Simulation summary

Crystal  Method  Remark  Distance to the nearest W atom (at its lowest site) [Å]  Height above the clean surface's outermost atom (at its lowest site) [Å]  Bader charge (at its lowest site) [e]  Magnitude of its Hirshfeld spin moment (at its lowest site) [μB]
a single W adatom on W(110) with Sb in a quarter of its top layer  r2SCAN+rVV10  the adatom is metastable, as it's lower once it enters or rearranges the surface; the adatom is partly embedded, or the surface buckles under it; the added element's arrangement is assumed  2.46  0.81  -0.16  0.00